We ran PBEsol on HSE06 geometries on a Si dangling bond (backed by three Si, a centre of the Pb family) with added F (charge 0; 0.5 Å into the Si from the interface; nearest its centre are F at 0.8 Å, Si at 0.8 Å and Si at 2.7 Å) in a stack of atomistic model 3 of SiO₂ on the (001) surface of silicon (remark: atoms' shifts narrowly missed their lab check; one small model of the interface) and found that its initial-state Si 2p XPS shift produced by the defect at a single atomic site 0.8 Å from its center is 0.80 eV, its average initial-state Si 2p BE shift due to the defect for 3 atoms 2.7 Å from its center is -0.02 eV, its initial-state O 1s XPS shift produced by the defect at a single atomic site 3.1 Å from its center is 0.01 eV, its initial-state O 1s XPS shift produced by the defect at a single atomic site 3.3 Å from its center is -0.03 eV, its defect-induced O 1s XPS binding energy shift in the initial-state approximation for the one atom of the lower-valued of 2 types located 3.7 Å from the center of the defect is -0.04 eV and its defect-induced initial-state O 1s binding-energy shift for one atom 3.7 Å from the defect center (higher-valued of 2 site types at that distance) is 0.02 eV.